First-principles data

SnCu2O3 in #44 by r²SCAN (remark: has imaginary modes) → largest imaginary phonon frequency -63 1/cm
Sn2IF3 in #63 by r²SCAN (remark: has imaginary modes) → largest imaginary phonon frequency -40 1/cm, high-frequency edge of the phonon DOS 421 1/cm, highest long-wavelength LO phonon frequency ωLO 421 1/cm
SrBiB2O6 in #15 by r²SCAN (remark: has imaginary modes) → largest imaginary phonon frequency -270 1/cm
PuOSe in #129 by r²SCAN (remark: has imaginary modes) → largest imaginary phonon frequency -345 1/cm
tetragonal PbCsBr3 by r2SCAN+rVV10 (remark: has imaginary modes) → largest imaginary phonon frequency -15 1/cm, high-frequency edge of the phonon DOS 163 1/cm
CuYCaSe2S in #63 by r²SCAN (remark: has imaginary modes) → largest imaginary phonon frequency -16 1/cm, high-frequency edge of the phonon DOS 289 1/cm, highest long-wavelength LO phonon frequency ωLO 289 1/cm
TiS2 in #166 by r2SCAN+rVV10 (remark: has imaginary modes) → largest imaginary phonon frequency -38 1/cm
ZrO5S in #62 by r²SCAN (remark: has imaginary modes) → largest imaginary phonon frequency -60 1/cm, high-frequency edge of the phonon DOS 1277 1/cm, highest long-wavelength LO phonon frequency ωLO 1276 1/cm
Rb2KNiF6 in I4/mmm by r2SCAN+U (remark: has imaginary modes) → largest imaginary phonon frequency -29 1/cm, high-frequency edge of the phonon DOS 667 1/cm, highest long-wavelength LO phonon frequency ωLO 667 1/cm
SnCa2GeTe4 in #10 by r2SCAN+rVV10 (remark: has imaginary modes) → largest imaginary phonon frequency -19 1/cm, high-frequency edge of the phonon DOS 222 1/cm, highest long-wavelength LO phonon frequency ωLO 222 1/cm
BiLaCa2O6 in #14 by r²SCAN (remark: has imaginary modes) → largest imaginary phonon frequency -69 1/cm, high-frequency edge of the phonon DOS 643 1/cm, highest long-wavelength LO phonon frequency ωLO 637 1/cm
Li4TeO5 in #2 by r²SCAN (remark: has imaginary modes) → largest imaginary phonon frequency -35 1/cm, high-frequency edge of the phonon DOS 797 1/cm, highest long-wavelength LO phonon frequency ωLO 797 1/cm
BiInF4 in I41/amd by r²SCAN (remark: has imaginary modes) → largest imaginary phonon frequency -139 1/cm, high-frequency edge of the phonon DOS 393 1/cm
InScSe2 in #160 by r2SCAN+rVV10 (remark: has imaginary modes) → largest imaginary phonon frequency -10 1/cm
SrTiO3 in P4mm by r²SCAN (remark: has imaginary modes) → largest imaginary phonon frequency -56 1/cm, high-frequency edge of the phonon DOS 843 1/cm, highest long-wavelength LO phonon frequency ωLO 781 1/cm
L21 AlZrPd2 by r²SCAN (remark: has imaginary modes) → largest imaginary phonon frequency -16 1/cm, high-frequency edge of the phonon DOS 274 1/cm